Computed values

Within DD-r2SCANH with spin-orbit coupling, ClF5Te (P1) is found to have an energy by which the lowest direct gap exceeds the band gap with the DD-r2SCANH functional of 0.02 eV.
chalcopyrite CuInS2 (I-42d) was studied in DD-r2SCANH with spin-orbit coupling, where its energy by which the lowest direct gap exceeds the band gap with the DD-r2SCANH functional equals 0.00 eV.
Na2ZrSnS4 (P2/c) was studied in DD-r2SCANH with spin-orbit coupling, where its energy by which the lowest direct gap exceeds the band gap with the DD-r2SCANH functional equals 0.24 eV.
CuP3Si2 (Cc) was studied in DD-r2SCANH with spin-orbit coupling, where its energy by which the lowest direct gap exceeds the band gap with the DD-r2SCANH functional equals 0.00 eV.
Within DD-r2SCANH with spin-orbit coupling, As6O25Si5 (R3) is found to have an energy by which the lowest direct gap exceeds the band gap with the DD-r2SCANH functional of 0.00 eV.
CuGaO8W2 (C2/c) was studied in DD-r2SCANH with spin-orbit coupling, where its energy by which the lowest direct gap exceeds the band gap with the DD-r2SCANH functional equals 0.06 eV.
Within DD-r2SCANH with spin-orbit coupling, Zn2InNbN4 (I-42m) is found to have an energy by which the lowest direct gap exceeds the band gap with the DD-r2SCANH functional of 0.18 eV.
CuAu-I ordered In0.5Ga0.5As (P-4m2) was studied in DD-r2SCANH with spin-orbit coupling, where its energy by which the lowest direct gap exceeds the band gap with the DD-r2SCANH functional equals 0.00 eV.
Within DD-r2SCANH with spin-orbit coupling, ordered CdGe0.5Si0.5P2 (I-4) is found to have an energy by which the lowest direct gap exceeds the band gap with the DD-r2SCANH functional of 0.03 eV.
Within DD-r2SCANH, 27R-CSi (R3m) is found to have an energy by which the lowest direct gap exceeds the band gap with the DD-r2SCANH functional of 1.28 eV.
Within DD-r2SCANH with spin-orbit coupling, Ba2FO3Y (P4/nmm) is found to have an energy by which the lowest direct gap exceeds the band gap with the DD-r2SCANH functional of 0.00 eV.
ordered Hg0.5Cd0.25Zn0.25S (Pmm2) was studied in DD-r2SCANH with spin-orbit coupling, where its energy by which the lowest direct gap exceeds the band gap with the DD-r2SCANH functional equals 0.00 eV.
Within DD-r2SCANH with spin-orbit coupling, trirutile O6Ta2Zn is found to have an energy by which the lowest direct gap exceeds the band gap with the DD-r2SCANH functional of 0.00 eV.
Bi2ILaO4 (P4/mmm) was studied in DD-r2SCANH with spin-orbit coupling, where its energy by which the lowest direct gap exceeds the band gap with the DD-r2SCANH functional equals 0.23 eV.
Within DD-r2SCANH with spin-orbit coupling, O7TeV2 (P212121) is found to have an energy by which the lowest direct gap exceeds the band gap with the DD-r2SCANH functional of 0.00 eV.
Dy3Ga3O12Sc2 (Ia-3d) was studied in DD-r2SCANH (remark: 4f levels left out), where its energy by which the lowest direct gap exceeds the band gap with the DD-r2SCANH functional equals 0.00 eV.
Within DD-r2SCANH with spin-orbit coupling, CuBeAlO3 (R-3m) is found to have an energy by which the lowest direct gap exceeds the band gap with the DD-r2SCANH functional of 0.00 eV.
AsSe2Te (P1) was studied in DD-r2SCANH with spin-orbit coupling, where its energy by which the lowest direct gap exceeds the band gap with the DD-r2SCANH functional equals 0.29 eV.
Within DD-r2SCANH, Ca3O8P2 (P21/c) is found to have an energy by which the lowest direct gap exceeds the band gap with the DD-r2SCANH functional of 0.17 eV.
Within DD-r2SCANH with spin-orbit coupling, GaNaO6SrTe (I-4) is found to have an energy by which the lowest direct gap exceeds the band gap with the DD-r2SCANH functional of 0.00 eV.
ordered AlAs0.25P0.75 (P63mc) was studied in DD-r2SCANH with spin-orbit coupling, where its energy by which the lowest direct gap exceeds the band gap with the DD-r2SCANH functional equals 0.00 eV.
Within DD-r2SCANH, AlCaLi2N4NaSi (Pc) is found to have an energy by which the lowest direct gap exceeds the band gap with the DD-r2SCANH functional of 0.00 eV.
As2Ga2Mg6Se5 (R-3m) was studied in DD-r2SCANH with spin-orbit coupling, where its energy by which the lowest direct gap exceeds the band gap with the DD-r2SCANH functional equals 1.54 eV.
1T-GeI2 was studied in DD-r2SCANH with spin-orbit coupling, where its energy by which the lowest direct gap exceeds the band gap with the DD-r2SCANH functional equals 0.00 eV.
Within DD-r2SCANH with spin-orbit coupling, GeO6Pb2Ti (Fm-3m) is found to have an energy by which the lowest direct gap exceeds the band gap with the DD-r2SCANH functional of 0.21 eV.
Within DD-r2SCANH with spin-orbit coupling, O6Tl2W (P2/c) is found to have an energy by which the lowest direct gap exceeds the band gap with the DD-r2SCANH functional of 0.00 eV.
CuGaSi2P4 (I-42m) was studied in DD-r2SCANH with spin-orbit coupling, where its energy by which the lowest direct gap exceeds the band gap with the DD-r2SCANH functional equals 0.10 eV.
ordered Ga0.5Al1.5Te3 (P21) was studied in DD-r2SCANH with spin-orbit coupling, where its energy by which the lowest direct gap exceeds the band gap with the DD-r2SCANH functional equals 0.40 eV.
CsLiO (P21/c) was studied in DD-r2SCANH with spin-orbit coupling, where its energy by which the lowest direct gap exceeds the band gap with the DD-r2SCANH functional equals 0.00 eV.
Within DD-r2SCANH with spin-orbit coupling, OsP4Si2 (Pc) is found to have an energy by which the lowest direct gap exceeds the band gap with the DD-r2SCANH functional of 0.35 eV.
Within DD-r2SCANH with spin-orbit coupling, Al2Hf2O7 (Fd-3m) is found to have an energy by which the lowest direct gap exceeds the band gap with the DD-r2SCANH functional of 0.01 eV.
Within DD-r2SCANH with spin-orbit coupling, CdSe (Pa-3) is found to have an energy by which the lowest direct gap exceeds the band gap with the DD-r2SCANH functional of 0.00 eV.